{"formula": "B2 TiCu", "sg": "Pm-3m", "xc": "DFT-r2SCAN", "remark": "doubtful: a missing or small moment may come from starting with too little spin, or none", "electronic density of states near the Fermi level (within about 0.2 eV) [states/eV per atom]": 1.884, "mean Fermi velocity ⟨v_F⟩ [10⁵ m/s]": 1.985}
{"formula": "hexagonal GaLaSi", "sg": "No. 187", "xc": "DFT-PBEsol", "electronic density of states near the Fermi level (within about 0.2 eV) [states/eV per atom]": 0.269, "unscreened plasma frequency along c [eV]": 2.309, "ρ × λ (directional average) [10⁻¹⁶ Ω m²]": 34.93, "ab-plane ρ × λ [10⁻¹⁶ Ω m²]": 30.79, "c-axis resistivity scaling figure of merit (ρ_0λ) [10⁻¹⁶ Ω m²]": 47.78}
{"formula": "rhombohedral AgInSe2 (AISe)", "sg": "No. 166", "case": "under biaxial strain of +1.5% in the (11-20) plane", "xc": "TM", "electronic density of states near the Fermi level (within about 0.2 eV) [states/eV per atom]": 0.237, "mean Fermi velocity ⟨v_F⟩ [10⁵ m/s]": 3.382}
{"formula": "tetragonal AgCdSc2", "sg": "No. 123", "case": "in the CdY2Ag lattice", "xc": "DFT (LDA)", "electronic density of states near the Fermi level (within about 0.2 eV) [states/eV per atom]": 1.105, "mean Fermi velocity ⟨v_F⟩ [10⁵ m/s]": 2.677}
{"formula": "Hf2Au3Li", "sg": "P4mm", "xc": "DFT-HSE06", "electronic density of states near the Fermi level (within about 0.2 eV) [states/eV per atom]": 0.372}
{"formula": "hexagonal AuZn5", "sg": "No. 189", "case": "under biaxial strain of -1% in the (0001) plane", "xc": "PBEsol+SOC", "electronic density of states near the Fermi level (within about 0.2 eV) [states/eV per atom]": 0.194}
{"formula": "CdAlF6", "sg": "R-3", "xc": "DFT-PBEsol", "electronic density of states near the Fermi level (within about 0.2 eV) [states/eV per atom]": 1.281}
{"formula": "hexagonal B6NbSc2", "sg": "No. 191", "xc": "OFR2", "electronic density of states near the Fermi level (within about 0.2 eV) [states/eV per atom]": 0.178}
{"formula": "rhombohedral BaPtSn2", "sg": "No. 166", "xc": "DFT-PBEsol", "electronic density of states near the Fermi level (within about 0.2 eV) [states/eV per atom]": 0.380, "mean Fermi velocity ⟨v_F⟩ [10⁵ m/s]": 6.703, "Hill shear modulus [GPa]": 28.69, "Hill-averaged Young's modulus [GPa]": 74.41, "elastic stiffness c11 [GPa]": 130.6, "elastic stiffness c12 [GPa]": 52.76}
{"formula": "WMoO4", "sg": "Imm2", "xc": "optB86b-vdW", "electronic density of states near the Fermi level (within about 0.2 eV) [states/eV per atom]": 0.471}
{"formula": "orthorhombic CHfN3V3", "sg": "No. 38", "xc": "HISS", "remark": "doubtful: the run may have ended in a false, metastable or unconverged electronic or spin state", "electronic density of states near the Fermi level (within about 0.2 eV) [states/eV per atom]": 0.187}
{"formula": "orthorhombic AgAl7", "sg": "No. 65", "xc": "BEEF-vdW", "remark": "doubtful", "electronic density of states near the Fermi level (within about 0.2 eV) [states/eV per atom]": 0.336}
{"formula": "tetragonal PtRh3", "sg": "No. 139", "xc": "DFT-HSE06", "electronic density of states near the Fermi level (within about 0.2 eV) [states/eV per atom]": 0.984, "mean Fermi velocity ⟨v_F⟩ [10⁵ m/s]": 5.507}
{"formula": "YCuAl5", "sg": "P4/mmm", "xc": "DFT-HSE06", "electronic density of states near the Fermi level (within about 0.2 eV) [states/eV per atom]": 0.241}
{"formula": "orthorhombic NbPdPt", "sg": "No. 44", "case": "in the NbCoPd lattice", "xc": "WC", "electronic density of states near the Fermi level (within about 0.2 eV) [states/eV per atom]": 0.589, "mean Fermi velocity ⟨v_F⟩ [10⁵ m/s]": 4.248}
{"formula": "monoclinic Hg3K6O", "sg": "No. 12", "case": "pressure: 3 GPa", "xc": "DFT (LDA)", "electronic density of states near the Fermi level (within about 0.2 eV) [states/eV per atom]": 0.501}